{"formula": "Sr2CoReO6", "sg": "No. 148", "xc": "r2SCAN meta-GGA", "mean spins with what they induce (Co) [μB]": 2}
{"formula": "YPd2Al4", "sg": "No. 62", "xc": "r2SCAN meta-GGA", "reflectance (450 nm) [%]": 45, "reflectance (550 nm) [%]": 47, "reflectance (633 nm) [%]": 55, "reflectance (650 nm) [%]": 56}
{"formula": "Ba3PI2", "sg": "No. 12", "xc": "r2SCAN+rVV10", "nearest neighbours (Ba–P) [Å]": 3.17, "nearest neighbours (Ba–I) [Å]": 3.44}
{"formula": "Li3HfV2Se6", "sg": "No. 12", "xc": "r2SCAN meta-GGA", "formation energy [eV per atom]": -1.34}
{"formula": "Zr5VSb2", "sg": "No. 140", "xc": "r2SCAN meta-GGA", "quadrupole coupling size (Sb) [MHz]": 174, "highest NQR line (Sb) [MHz]": 46.0}
{"formula": "HfIn", "sg": "No. 10", "xc": "r2SCAN meta-GGA", "plasma frequency [eV]": 3.89, "rms Fermi velocity [×10⁵ m/s]": 4.19, "resistivity times mean free path [×10⁻¹⁶ Ω m²]": 14.4, "lowest plasma frequency [eV]": 3.14, "highest plasma frequency [eV]": 4.25, "resistivity times mean free path along best axis [×10⁻¹⁶ Ω m²]": 12.1}
{"formula": "La4RhAsTe2", "sg": "P2/m", "xc": "r2SCAN+rVV10", "nearest neighbours (La–Rh) [Å]": 2.81, "nearest neighbours (La–As) [Å]": 3.00, "nearest neighbours (La–Te) [Å]": 3.24}
{"formula": "DyGa3", "sg": "R-3m", "xc": "r2SCAN meta-GGA", "colour CIELAB (L*)": 86, "colour CIELAB (a*)": 0.00, "colour CIELAB (b*)": 1, "colour CIELAB (C*)": 1}
{"formula": "La3Fe7Ga2", "sg": "No. 166", "xc": "r2SCAN meta-GGA", "net magnetic moment [μB per atom]": 0.00}
{"formula": "RbLiBe2Br6", "sg": "R-3", "xc": "r2SCAN+rVV10", "volume [Å³ per atom]": 30.5}
{"formula": "Ti3WZn2", "sg": "P4/mmm", "xc": "r2SCAN meta-GGA", "nearest neighbours (Ti–W) [Å]": 2.70, "nearest neighbours (Ti–Zn) [Å]": 2.74}
{"formula": "Pb2Pa2O7", "sg": "No. 65", "xc": "r2SCAN meta-GGA", "mean electron effective mass [electron masses]": 1.60}
{"formula": "Sc2Ir5SiB2", "sg": "No. 127", "xc": "r2SCAN meta-GGA", "states at the Fermi level per eV per atom of its element (Sc 3d)": 0.11, "states at the Fermi level per eV per atom of its element (Ir 5d)": 0.29, "states at the Fermi level per eV per atom of its element (Si 3p)": 0.11, "states at the Fermi level per eV per atom of its element (B 2p)": 0.076}
{"formula": "TaNb4Ga3", "sg": "No. 140", "xc": "r2SCAN meta-GGA", "permittivity at 633 nm (ε1)": 6.3, "permittivity at 633 nm (ε2)": 23}
{"formula": "C4H7K3O12P2", "sg": "P-1", "xc": "r2SCAN+rVV10", "electron mass (at 2° from c) [m_e]": 3.7, "electron mass (at 6° from a) [m_e]": 5.9}
{"formula": "Y2Fe3Ga9", "sg": "No. 63", "xc": "r2SCAN meta-GGA", "mean Bader charge (Y) [e]": 1.59, "mean Bader charge (Fe) [e]": -0.18, "mean Bader charge (Ga) [e]": -0.29}